Formula  System  Method  Remark  Result
the reaction SiH* → H* + Si* on Mo(110) precovered with 6.2 Br per nm²  1.12 nm² cell  optB88-vdW//rev-vdW-DF2  the same calculation in rev-vdW-DF2 missed its lab check on clean surfaces' barriers  intrinsic activation energy of the surface step, from the adsorbed reactant 0.48 eV; Ea,rev (from separately adsorbed products) 0.55 eV; TS energy shift, covered minus clean surface, gas-referenced 0.58 eV
hydroxylated (101) face of α-cristobalite SiO2 with 4.9 OH nm⁻² present as single silanols  band of the O-H stretch of weakly hydrogen-bonded OH bonded to Si (the higher in wavenumber of 2 such; one mode per cell) at the reacting site after the step Hf-O-H* + HfCl4 → Hf-O-HfCl3* + HCl (earlier: HfCl4 binds at O-H and loses Cl as HCl, then H2O replaces the grafted group's Cl with OH, releasing HCl (three times)), 1.6 nm² surface cell  GGA-PBEsol  not checked against measurements; the product may have lower forms  infrared band strength per cell for out-of-plane polarisation 210 km/mol
non-crystalline HfO2 with 6.7 surface OH groups per square nanometer  tricarbonyl(1,3-cyclohexadiene)ruthenium adsorbed, surface cell area 1.19 nm²  ωB97M-V//r2SCAN+rVV10  not checked against measurements; one patch of a glass that a learned potential made  adsorption energy for molecular (undissociated) adsorption, negative if favorable -1.13 eV
reaction RuCp2(g) + Al(CH3)3(g) + 1.265 H2(g) → RuAl(s) + 37/17 CpH(g) + 36/17 CH4(g)  -  rev-vdW-DF2  this method missed its lab check, putting depositions too far uphill  ΔE_elec of reaction -2.18 eV; Gibbs free energy of reaction at 200 °C and 1 bar partial pressure of each gas -2.56 eV; Gibbs free energy of reaction at 300 °C and 1 bar partial pressure of each gas -2.67 eV; Gibbs free energy of reaction at 400 °C and 1 bar partial pressure of each gas -2.78 eV
InGaZnO4 (amorphous, low density, 5.53 g/cm³)  O atom (bonded to 1 Ga and 3 Zn; 3.79 Å from the defect) at an O vacancy (charge +2; the missing O was bonded to 1 In, 1 Ga and 1 Zn; nearest metals Zn at 2.4 Å, In at 2.5 Å, Ga at 2.7 Å, Zn at 3.0 Å and In at 3.2 Å)  LAK on r2SCAN geometries  such values missed their lab check; a learned potential made the glass  nuclear quadrupole coupling constant C_Q of ¹⁷O 1.91 MHz
GaN  scandium-on-gallium substitution (ScGa), N_defect = 1E+20 cm-3, zero defect charge  HSE06 (partly with r2SCAN force constants) + T-matrix and Boltzmann transport  the same calculation in r2SCAN missed its lab check; from a small supercell, whose images affect the defect strongly  average rate of phonon scattering by defects at 1 THz from bond-stiffness changes alone 0.060 ns⁻¹; average rate of phonon scattering by defects at 1.5 THz from bond-stiffness changes alone 0.31 ns⁻¹; average rate of phonon scattering by defects at 2 THz from bond-stiffness changes alone 0.99 ns⁻¹; average rate of phonon scattering by defects at 3 THz from bond-stiffness changes alone 6.4 ns⁻¹; average rate of phonon scattering by defects at 4 THz from bond-stiffness changes alone 35 ns⁻¹; average rate of phonon scattering by defects at 6 THz from bond-stiffness changes alone 9.3 ns⁻¹
short-circuited capacitor of (100)-oriented tetragonal ZrO2 (space group P42/nmc) with (110)-oriented tungsten electrodes  8 cation planes thick, clamped to the polar phase's lattice, pseudocubic indices, fourfold axis in the plane along the polar phase's long axis, bcc W strained to fit the film, abrupt single-domain model  HSE06 band edges on the r2SCAN+rVV10 line-up  this method missed its lab check  Schottky barrier for electrons, averaged over the two electrodes 1.33 eV; valence band offset to the electrode Fermi level, averaged over both interfaces 4.44 eV
aqueous-phase [Ni(H3SiO4)(OH)(H2O)4]  octahedral, triplet, ligand bound by 1 O, protonated at O ×3; ligand, in any protonation state: silicate  B3LYP-D4/C-PCM with 12 explicit outer waters  -  mean length of the bonds between Ni and ligand O 2.084 angstrom; average nickel–hydroxide bond distance 2.055 angstrom; Ni–water bond distance (avg.) 2.134 angstrom; number of hydrogen bonds donated to outer-sphere water molecules 10; number of H-bonds accepted by the solute from the outer waters 6
bare Cu(111) slab  (dimethylamino)dimethyl(octyl)silane adsorbed, 1.48 nm² supercell, gas pressure 10 Pa  transition-state theory on optB88-vdW//r2SCAN+rVV10  not checked against measurements; crowded by its periodic images  log10 of the equilibrium fractional coverage by the intact molecule at 250 °C, ignoring reactions -0.6
Al(CH3)ClF on the γ-TiAl(110) surface terminated by Al  -  optB88-vdW//rev-vdW-DF2  the same calculation in rev-vdW-DF2 missed its lab check  binding energy to the surface (negative if bound) -1.82 eV; formation energy relative to Al(s), CH4(g), HCl(g), HF(g) and H2(g) -3.88 eV
gaseous InMe2Cl  name: chlorodimethylindium  ωB97M-V//ωB97X-D3(BJ)  -  contribution of indium 5p atomic orbitals to the molecular orbital holding the excess electron in the relaxed anion 41 %; contribution of indium 5s atomic orbitals to the molecular orbital holding the excess electron in the relaxed anion 25 %; contribution of carbon 2p atomic orbitals to the molecular orbital holding the excess electron in the relaxed anion 12 %; contribution of chlorine 3p atomic orbitals to the molecular orbital holding the excess electron in the relaxed anion 5 %; contribution of hydrogen 1s atomic orbitals to the molecular orbital holding the excess electron in the relaxed anion 4 %; fraction of the relaxed anion's excess-electron orbital outside the occupied free-atom shells 9 %
gaseous SiF2(OMe)  name: difluoro(methoxo)silicon  r2SCAN-D4//ωB97X-D3(BJ)  not checked against measurements  IP_vert 9.38 eV; adiabatic ionization energy 8.00 eV; electron affinity (vertical) 0.96 eV; adiabatic electron affinity (AEA) 1.81 eV; anion VDE 2.67 eV
Mo4 cluster on Ru(0001)  most stable three-dimensional or standing geometry  r2SCAN+rVV10  -  shortest Mo-Mo bond length in the cluster 2.38 angstrom; distance to the nearest surface Ru atom 2.45 angstrom; Q_Bader of the cluster 1.32 e; sum of the Hirshfeld spin moments of the cluster atoms 0.0 μ_B; E_adh (vs. isolated cluster at its as-adsorbed geometry, positive if bound) 13.52 eV
GaMe3 adsorbed on Si(111), with one CH3 on each top Si atom  adsorbed as the whole molecule, 0.87 per square nanometre  RPBE-D3//r2SCAN+rVV10  not checked against measurements  ΔE_ads (negative means binding) -0.39 eV
single H2O molecule on free-standing 1L h-BN with a triangular N-centred four-atom vacancy whose 6 edge atoms are replaced by O  at the TS for diffusion through the layer  r2SCAN+rVV10  -  longest O-H bond length in the molecule 0.960 Å; pore expansion (mean in-plane displacement of the nearest atoms away from the guest) 0.04 angstrom; maximum atomic displacement in the sheet 0.27 angstrom; energy cost of deforming the sheet 0.11 eV; total m_spin 0.00 μ_B
monoclinic ZrO2(-111), hydroxylated (4.5 bridging OH per nm²)  reaction O-H* + HfCl4 → O-HfCl3* + HCl at a full inhibitor layer of butanethiol (bound by BuSH + OH* → C4H9S* + H2O; 3.0 per nm²), less one molecule per cell,, 1.33 nm² supercell, gas pressure 10 Pa  transition-state theory on HSE06-D3(BJ)//r2SCAN+rVV10  not checked against measurements; from a constrained structure, not a true saddle; the products lie above the transition state; with estimated vibrations  log10 of the net rate per site in s⁻¹ at 150 °C, ignoring competing reactions 0.8; log10 of the net rate per site in s⁻¹ at 250 °C, ignoring competing reactions 3.5; log10 of the net rate per site in s⁻¹ at 350 °C, ignoring competing reactions 4.1